At the r2SCAN on HSE06 geometries level, an O–Si defect pair (O_N–Si_N) in β-Si3N4 in P63/m (charge -1, spin 1/2, on the N site with 3 Si at a mean 1.74 Å and the N site with 3 Si at a mean 1.74 Å, about C1 symmetry, nucleus: Si with 3 N at 1.75 to 1.76 Å and 1 Si at 2.19 Å, 2.86 Å from the atom with the most spin) shows a net spin on the atom (in its Voronoi cell) of 0.013 electrons.

According to r²SCAN, an In atom (with a share of the trapped electrons; neighbours O at 2.09, 2.24 and 2.26 Å; nearest metal Zn at 2.54 Å; 1.81 Å from the defect) at an O vacancy (charge 0; the missing O was bonded to 2 In, 1 Ga and 1 Zn; nearest metals Zn at 1.4 Å, In at 1.8 Å, In at 2.3 Å, Ga at 2.7 Å and Ga at 3.8 Å) in amorphous InGaZnO_x (In/Ga/Zn molar ratio 2/3/1) (remark: such values missed their lab check, which had only other elements; a learned potential made the glass) has a quadrupole coupling C_Q of ¹¹⁵In of -422 MHz and a field-gradient asymmetry η of 0.52.

According to rev-vdW-DF2, the band of the Pt-C stretch of CH3 bonded to Pt (mixed with the skeletal bend at C bonded to three C and Pt; skeletal bend at CH bonded to two C, Pt and Ru; one mode per cell) at the reacting site after the step Pt(MeCp)Me3 → C9H15Pt* + H* (Pt(MeCp)Me3 dissociates at a C-H bond of the ring's methyl) on adsorbate-free Ru(0001) (1.0 nm² cell) (remark: the product may have lower forms) has a mean length of the stretching bonds of 2.052 Å.

According to HSE, a Lu–Sc defect pair (Lu_Hf–Sc_Hf) in monoclinic HfO2 (in its lowest form at each charge) (remark: not checked against measurements) has a change in formation energy at a hydrostatic volume change of -1.5% (charge 0) of 152 meV, a change in formation energy at a hydrostatic volume change of +1.5% (charge 0) of -140 meV, a change in formation energy at -2% biaxial strain in the (001) plane (charge 0) of 240 meV, a change in formation energy at +2% biaxial strain in the (001) plane (charge 0) of -297 meV, a change in formation energy at -1% strain under uniaxial stress along [100] (charge 0) of 76 meV and a change in formation energy at +1% strain under uniaxial stress along [100] (charge 0) of -77 meV.

At the optB88-vdW//rev-vdW-DF2 level, RuCl(CO)2* → Ru(CO)2* + Cl* on Al/Ru-terminated RuAl(110) (remark: this method puts whole depositions too far uphill) shows a reaction energy (each species adsorbed separately) of -0.01 eV.

According to r2SCAN+rVV10, the band of the bend of SiH bonded to Ge and two Si (2 modes per cell) at the reacting site after the step Ge2H6(g) → Ge2H5* + H* (at the two atoms of one dimer (bare Si and bare Ge)) on Si(001)-2×1 with adsorbed H on all spectator sites (2.4 nm² cell) (remark: not checked against measurements; the product may have lower forms) has an infrared intensity (per cell, field normal to the surface) of 3.6 km/mol.

At the r²SCAN level, Cu in place of Al at the RuAl(110) / TiN(111) (N-terminated) coincidence interface (one solute atom per 1.64 nm², matched at 13:21 surface cells, rotated by 11.3°, TiN strained by 1.7% and -1.2%) (remark: not checked against measurements; an idealized interface, with no sites tried inside the TiN) shows a segregation energy from a substitutional site in bulk RuAl (negative if bound) (most stable site) of -0.26 eV.

At the HSE level, Ga vacancy point defect near the junction of InP(001) and In0.5Ga0.5As lattice-coherent with it in the plane (5.2 Å into the In0.5Ga0.5As from interface 1, at a site bonded to 4 As) (remark: one site in one model; the defect moves or rebonds away from this site) shows a net spin moment (charge state +3) of 0.00 μB and a shortest distance across the vacancy, As-As (charge state +3) of 2.46 Å.

At the HSE06 + one-dimensional multiphonon theory level, a B-vacancy complex (B_Ge–V_Ge) in Ge (net spin 1 μB at charge 0 and 0 μB at charge -1) (remark: the spin is unsure; the pair isn't bound at some charges; from an extrapolated curve; near or past the s-wave limit, so it only shows fast capture; such values missed their lab check badly, and real capture can be far faster) shows a direct multiphonon capture cross-section at 300 K (hole capture at charge -1) of 4.5e-13 cm², a direct multiphonon capture cross-section at 150 K (hole capture at charge -1) of 8.5e-13 cm², a direct multiphonon capture cross-section at 450 K (hole capture at charge -1) of 2.8e-13 cm², a direct multiphonon capture coefficient at 300 K (hole capture at charge -1) of 8.4e-06 cm³/s and an activation energy of the capture cross-section near 300 K (hole capture at charge -1) of -0.03 eV.

At the HSE06-D3(BJ)//r2SCAN+rVV10 level, the etch reaction CuCl(s) + Hacnac(g) → Cu(acnac)(g) + HCl(g) (acnac = 4-iminopent-2-en-2-olate) of CuCl bulk phase in F-43m (remark: only r2SCAN+rVV10 has a lab check's verdict) shows an overall reaction energy per atom removed of 2.78 eV.

At the optB88-vdW//rev-vdW-DF2 level, the elementary step MoOCl4* → MoCl4* + O* on Cl-covered Mo(321) with 7.2 preadsorbed Cl atoms per nm² (1.11 nm² cell) (remark: the same calculation in rev-vdW-DF2 missed its lab check on clean surfaces' barriers; an adsorbed state may be short-lived; it may split as it lands; the layer rearranges into a higher form than its reference, and a lower one may exist; further bonds break past the saddle) shows an activation barrier from the adsorbed reactant of 0.07 eV.

According to RPBE on r2SCAN geometries, Pd migration by the vacancy mechanism in WSi2 in I4/mmm (on W's site, paired with a vacancy of W) (remark: the same calculation in r2SCAN missed its lab check; may not be converged with the cell's size; an upper bound) has an activation energy of diffusion at a fixed vacancy concentration of 6.04 eV.

According to r²SCAN, a Zn atom (bonded to 4 O; 2.95 Å from the defect) at interstitial H (charge -1; as a hydroxyl; nearest metals Zn at 2.5 Å, In at 2.5 Å, Zn at 2.6 Å, In at 2.7 Å and Zn at 2.7 Å) in In-Zn-O in the amorphous phase (In:Zn at. ratio 1:3) (remark: such values missed their lab check; a learned potential made the glass; it may ionize in a larger cell; metals trap two of the electrons, and in HSE06 such forms are almost never as stable as charge +1) has a quadrupole coupling C_Q of ⁶⁷Zn of 27.5 MHz and a field-gradient asymmetry η of 0.33.

At the LAK on r2SCAN geometries level, cubic ZnS:I (F-43m) with I_S on 1.56% of S sites, 4.0×10²⁰ cm⁻³ (periodic array of neutral dopants, at the undoped r2SCAN lattice, no spin-orbit coupling) (remark: not checked against measurements) shows a number of free electrons per dopant of 1.

At the LAK on r2SCAN geometries level, an In atom (neighbours O at 2.11, 2.15, 2.15 and 2.27 Å; H at 1.83 Å; nearest metal Zn at 3.12 Å; 1.83 Å from the defect) at an O vacancy holding one H (charge +1; as H on metal; the missing O was bonded to 3 In; nearest metals In at 2.0 Å, In at 2.3 Å, In at 2.3 Å, Zn at 3.0 Å and In at 3.4 Å) in amorphous In-Zn oxide (In:Zn = 5:1) (remark: such values missed their lab check, which had only other elements; a learned potential made the glass) shows a quadrupole coupling C_Q of ¹¹⁵In of -175 MHz and a field-gradient asymmetry η of 0.69.

At the ωB97M-V/SMD//B3LYP-D4 level, Si-Si bond breaking in Si(OH)-Si by HF2⁻/NH4⁺ in water, corner site, ten-atom Si cage with H termination, (111)-face cluster model (3 further explicit waters, etchant at 1 mol/L, its parts already together, associative path) (remark: this method missed its lab check) shows an electronic energy of the reactant complex relative to the separated reactants of -39.5 kJ/mol, an electronic energy of the first transition state relative to the separated reactants (Si-F forms) of -8.9 kJ/mol, an electronic energy of the first intermediate relative to the separated reactants (adduct) of -19.7 kJ/mol, an electronic energy of the second intermediate relative to the separated reactants (with the bond broken and a new group on the center) of -1.9 kJ/mol, an electronic energy of the third transition state relative to the separated reactants (2 H transfers) of 27.4 kJ/mol and an electronic energy of the product complex relative to the separated reactants of -114.0 kJ/mol.

At the r²SCAN level, a Na–H defect pair (Na_Mg–H_i) in MgO (charge 0) shows a Bader charge of O (one atom 2.9 Å from the defect's centre) of -1.65 e, a Bader charge of O (one atom 3.0 Å from the defect's centre) of -1.67 e, a Bader charge of Mg (mean over 3 atoms 3.6 Å from the defect's centre) of 1.67 e and a Bader charge of Mg (one atom 4.9 Å from the defect's centre) of 1.67 e.

At the r2SCAN+rVV10 level, Si_Ge in free-standing puckered monolayer GeS (remark: one charge is never the lowest in HSE06 (negative U); such values missed their lab check) shows a transition level above valence band (0/-1) of 2.25 eV, a transition level below conduction band (0/-1) of -0.27 eV and a transition level relative to the vacuum level (0/-1) of -3.08 eV.

At the r²SCAN level, a Ga atom (bonded to 4 O; 3.79 Å from the defect) at an O vacancy with one H 2.5 Å away (charge -1; as H on metal; the missing O was bonded to 2 In and 1 Ga; the metals nearest to the vacant site are In at 1.4 Å, Ga at 1.6 Å, In at 2.2 Å, In at 3.2 Å and In at 3.5 Å) in amorphous InGaZnO_x (In/Ga/Zn molar ratio 10/1/1) (remark: not checked against measurements; a learned potential made the glass; metals trap two of the electrons, and in HSE06 such forms are almost never as stable as charge +1; without the cell's charged background, about 0.2 eV higher per unit of positive charge; with the core hole its sign may differ) shows an initial-state Ga 1s binding-energy shift (relative to its element's mean in the defect-free film) of 0.16 eV and an initial-state Ga 1s binding-energy shift (relative to the same atom without the defect) of -0.16 eV.

According to r2SCAN+rVV10, the reaction NH3 → NH2* + H* (dissociative adsorption) on pristine Pt(111) surface (1.07 nm² cell) (remark: this method missed its lab check on barriers; its electronic state is in doubt) has an activation barrier (from the adsorbed state) of 1.41 eV, a transition-state energy (relative to the separated reactants) of 0.10 eV and a reverse barrier of 0.18 eV.

At the r2SCAN+rVV10 level, the etch reaction MnCl2(s) + CH3COOH(g) → MnCl(CH3COO)(g) + HCl(g) of bulk MnCl2 in R-3m shows an overall reaction energy per atom removed of 2.45 eV.

According to ωB97M-V/SMD//B3LYP-D4, the fourth intermediate in the aqueous cleavage of the Ge-Ge bond of Ge(OH)3-GeH3 (a cluster model of germanium) by water (helped by H3PO4) (3 further explicit waters, etchant at 1 mol/L, associative path; at this point: with the bond broken and a new group on the center) has an intrinsic atomic orbital charge on the central Ge of 1.80 e and an intrinsic atomic orbital charge on the leaving Ge of -0.30 e.

At the LAK on r2SCAN geometries level, a Ga atom (bonded to 5 O; to 4 O without the defect; 2.68 Å from the defect) at an O vacancy (charge +2; the missing O was bonded to 1 Ga and 2 Zn; nearest metals Zn at 1.9 Å, Ga at 2.4 Å, Zn at 2.4 Å, Ga at 2.7 Å and Zn at 2.8 Å) in Ga-Zn-O in the amorphous phase (Ga:Zn at. ratio 1:1) (remark: such values missed their lab check; a learned potential made the glass) shows a quadrupole coupling C_Q of ⁷¹Ga of -13.6 MHz.

At the HSE06 on r2SCAN geometries level, an In atom (bonded to 6 O; 3.52 Å from the defect) at an O vacancy (charge +2; the missing O was bonded to 1 In and 2 Ga; nearest metals Ga at 2.1 Å, In at 2.3 Å, Ga at 2.4 Å, Ga at 3.0 Å and In at 3.5 Å) in In-Ga-O in the amorphous phase (In:Ga at. ratio 1:1) (remark: such values missed their lab check, which had only other elements; a learned potential made the glass) shows a quadrupole coupling C_Q of ¹¹⁵In of 114 MHz.

According to ωB97M-V/C-PCM//B3LYP-D4, the cleavage of the Si–N bond by H3PO4 in water for the Si(OH)3-N(CH3)SiH3 cluster model of SiCN (3 further explicit waters, etchant at 1 mol/L, associative path) (remark: this method missed its lab check; ωB97M-V's Si-N barriers are far below those from measured etch rates) has a Gibbs energy barrier at 25 °C (largest rise from the reactants or any minimum reached first) of 28.8 kJ/mol and a log10 of the Eyring rate per bond in s⁻¹ (25 °C, 1 mol/L of etchant) of 7.7.

According to harmonic transition-state theory on optB88-vdW//rev-vdW-DF2, CH2CCHC(ads) → CH2C(ads) + CHC(ads) on O-covered Ir(111), initial O coverage 3.9 atoms nm⁻² (1.03 nm² cell) (remark: the same calculation in rev-vdW-DF2 missed its lab check on clean surfaces' barriers) has a log10 of the forward rate constant in s⁻¹ (200 °C) of -1.1, a log10 of the forward rate constant in s⁻¹ (300 °C) of 1.5, a log10 of the forward rate constant in s⁻¹ (400 °C) of 3.4 and a log10 of the backward rate constant in s⁻¹ (300 °C, per site at unit coverages) of 5.1.

At the PBEsol ΔSCF on r2SCAN+rVV10 geometries level, a C atom (in C6H16HfN2; bonded to 3 H and C; 0.6 Å below the adsorbate-free surface's top heavy atom) of the adsorbed product of the step O-H* + O-Hf(NEtMe)3* → (O)2Hf(NEtMe)2* + HNEtMe (earlier: Hf(NEtMe)4 binds at O-H and loses NEtMe as HNEtMe) on amorphous InGaZnO4 with 6.9 OH per nm² (coverage 0.86 per nm²) (remark: not checked against measurements; one small patch, and a learned potential made the glass; the surface is metastable, as it has a lower form; the product may have lower forms) shows a core-level C 1s binding-energy shift (relative to C bonded to 3 H and C in gaseous Hf(NEtMe)4) of -0.66 eV.

At the optB88-vdW//rev-vdW-DF2 level, the decomposition of adsorbed CH3CH2CH2CH3 to adsorbed CH3CH2CH2CH2 and adsorbed H on silicon-terminated TiSi(210) (indexed with b < c < a) (remark: not checked against measurements) shows a reaction energy (each species adsorbed separately) of 0.46 eV.

According to r²SCAN, a Ga atom (bonded to 5 O at 1.87 to 2.18 Å) in amorphous InGaZnO_x (In/Ga/Zn molar ratio 1/2/1) (defect-free, quenched sample 5) (remark: such values missed their lab check; a learned potential made the glass) has a quadrupole coupling C_Q of ⁷¹Ga of 8.9 MHz and a field-gradient asymmetry η of 0.31.

At the ωB97X-D3(BJ) level, the transition state of the gas-phase protolysis SiH(CH3)3 + CH3SH → Si(CH3)3(SCH3) + H2 (singlet path) shows a Si-H distance (breaking bond) of 1.79 Å, a Si-H Mayer bond order (breaking bond) of 0.39, a H-S distance (breaking bond) of 1.72 Å, a H-S Mayer bond order (breaking bond) of 0.33, a Si-S distance (forming bond) of 2.54 Å and a Si-S Mayer bond order (forming bond) of 0.60.

According to r²SCAN, Bi diffusion via vacancies in Ta2N in P-31m (on Ta's site, paired with a vacancy of Ta) (remark: not checked against measurements; the host rearranges differently round the pair and the lone vacancy) has a solute-vacancy binding energy (positive if they attract) of 1.78 eV.

At the ωB97M-V//ωB97X-D3(BJ) level, the gas-phase protolysis BBr3 + CH3CH2OH → BBr2OCH2CH3 + HBr shows a Eckart tunneling factor at the highest transition state (100 °C) of 1.2, a Eckart tunneling factor at the highest transition state (200 °C) of 1.1, a Eckart tunneling factor at the highest transition state (300 °C) of 1.1 and a Eckart tunneling factor at the highest transition state (400 °C) of 1.